Computed values

Task: estimate the DFT-r2SCAN result for Sc₄ZnGaO (space group Cmcm, No. 63).
Answer: maximum ρλ over the transport axes 41.0 ×10⁻¹⁶ Ω m²

Q: What does DFT-r2SCAN give for La₃Rh₇As₄ (space group C2/m, No. 12)?
A: The maximum ρλ over the transport axes is 29.8 ×10⁻¹⁶ Ω m².

Q: What does DFT-r2SCAN give for SrPtSi₃ (space group I4mm, No. 107)?
A: The maximum ρλ over the transport axes is 20.0 ×10⁻¹⁶ Ω m².

Task: estimate the DFT-r2SCAN result for SrMgAl₄ (space group P6/mmm, No. 191).
Answer: maximum ρλ over the transport axes 19.2 ×10⁻¹⁶ Ω m²

Q: What does DFT-r2SCAN give for BaPt₆Sb₄ (space group I4̄2m, No. 121)?
A: The maximum ρλ over the transport axes is 25.4 ×10⁻¹⁶ Ω m².

Task: estimate the DFT-r2SCAN result for Cu₅AgAu₄ (space group Pmmm, No. 47).
Answer: maximum ρλ over the transport axes 9.63 ×10⁻¹⁶ Ω m²

Q: What does DFT-r2SCAN give for LaAu3Ge (space group Cm)?
A: The maximum ρλ over the transport axes is 18.7 ×10⁻¹⁶ Ω m².

Task: estimate the DFT-r2SCAN result for SrIn₃Al (space group I4mm, No. 107).
Answer: maximum ρλ over the transport axes 61.0 ×10⁻¹⁶ Ω m²